Within r2SCAN, an O atom (bonded to 3 In and 1 Zn at 2.11 to 2.22 Å) in amorphous phase of In-Ga-Zn-O with 3:2:1 cation stoichiometry (quenched sample no. 6, free of defects) (remark: such values missed their lab check; a learned potential made the glass; the sign means little, as η is near 1) is found to have a C_Q (e²qQ/h) of ¹⁷O of -3.39 MHz and a quadrupolar asymmetry parameter η_Q of 0.90. A Ce-on-Li substitution (Ce(Li)) in ferroelectric LiO3Ta was studied in HSE06 (remark: a less sure level; may be too deep; less sure for a partly filled d or f shell; the host's gap is unsure; not checked against measurements), where its (2+/+) CTL above the VBM equals 5.05 eV and its (2+/+) CTL below the CBM equals 0.38 eV. aqueous-phase scission of the silicon–germanium bond in Si(GeH3)(SiH3)(OH)-GeH3 (a molecular model for SiGe) by HF (1 M etchant, 3 more waters treated explicitly, associative channel) was studied in ωB97M-V/SMD//B3LYP-D4 (remark: this method missed its lab check), where its Gibbs energy change ΔG for forming the prereaction complex from the separated reactants at 25 °C equals 20.1 kJ/mol, its ΔG of the first intermediate (adduct) vs. separated reactants at 25 °C equals 57.1 kJ/mol, its relative free energy of TS2 at 25 °C (Si-Ge cleavage, separated reactants taken as zero) equals 72.0 kJ/mol, its ΔG of the second intermediate vs. separated reactants (bond broken, new group bound to the center, 25 °C) equals 56.6 kJ/mol, its Gibbs energy ΔG of transition state 3 (involving 2 hydrogen transfers) at 25 °C referenced to the reactants at infinite separation equals 61.3 kJ/mol and its G(product complex) − G(separated reactants) at 25 °C equals -71.3 kJ/mol. A Ti-on-Mg substitution (Ti(Mg)) in cubic MgSe4Zn3 [P-43m] (alloy with ordered site occupancies) was studied in r²SCAN with HSE06 band edges (remark: such peaks were too low in GaN; this method missed its lab check on levels), where its emission peak energy for radiative hole capture in charge state 0 equals 1.33 eV. Within r2SCAN, migration of the Cl interstitial in cubic Au [Fm-3m] (at the highest-energy saddle point for 3D diffusion, Cl coordinated by 7 Au) is found to have a nearest Cl–Au separation of 2.42 Å, a distance from Cl to the nearest ideal Au lattice site of 1.75 Å and a Cl jump distance of 1.79 Å. Within r²SCAN with HSE06 band edges, a Ru-on-Zr substitution (Ru(Zr)) in rhombohedral O6Pb2TiZr [R3m] (remark: less sure for a partly filled d or f shell; a charge may not be stable; the carriers may be the host's own; the host's gap is unsure) is found to have a (2−/4−) CTL above the VBM of 3.86 eV and a (2−/4−) CTL below the CBM of 0.02 eV. Within r²SCAN ΔSCF on r²SCAN+rVV10 geometries, a surface Hf atom (bonded to 6 O; 1.7 Å below the adsorbate-free surface's top heavy atom) beside intact adsorbed O3 on amino-functionalized (001) facet of monoclinic-phase HfO2, carrying 3.8 NH2 bridges and 3.8 OH bridges per nm² (adsorbate coverage of 0.95 per nm²) (remark: its lab check passed, but had no case like this; the surface is metastable, as it has a lower form; its calibration, in a metal, may not carry over; at best metastable, as a reacted form is lower; a bond of the surface opens; less sure for a transition metal in a compound) is found to have a Hf 4f7/2 core ionization energy (relative to the vacuum level of the surface with no adsorbate, calibrated using one experimental peak) of 20.82 eV. Within r2SCAN, a normal Si-Si bond with an extra Cl atom near the interface of SiO2 on the (001) face of Si0.75Ge0.25 strained to Si (1.6 Å from interface 1 on the Si0.75Ge0.25 side) (remark: one site in one model; the passivant doesn't stay bonded at the defect; the defect moves or rebonds away from this site; its depth differs with its charge; the same calculation in HSE06 missed its lab check) is found to have a (0/-1) charge transition level above the VBM of Si0.75Ge0.25 of 0.20 eV.